{"compound": "InGa2BAsP3", "space_group": "Cm, no. 8", "method": "GGA-PBEsol", "remark": "doubtful: the gap is so narrow that the bands may be inverted", "hole mass (harmonic mean over directions) [m_e]": 0.158}
{"compound": "ordered Sr3As0.5P1.5", "space_group": "Cm, no. 8", "method": "TASK", "hole mass (harmonic mean over directions) [m_e]": 0.554}
{"compound": "rubidium zinc phosphide (RbZnP)", "space_group": "P-6m2, no. 187", "method": "GGA-PBEsol", "hole mass (harmonic mean over directions) [m_e]": 0.241, "shear modulus (Hill average) [GPa]": 27.14, "Young's modulus (Hill average) [GPa]": 66.41, "elastic constant C11 [GPa]": 112.9, "elastic constant C12 [GPa]": 33.15}
{"compound": "cesium cadmium copper selenide (CsCdCuSe2)", "space_group": "Cmme, no. 67", "method": "r²SCAN", "hole mass (harmonic mean over directions) [m_e]": 1.228}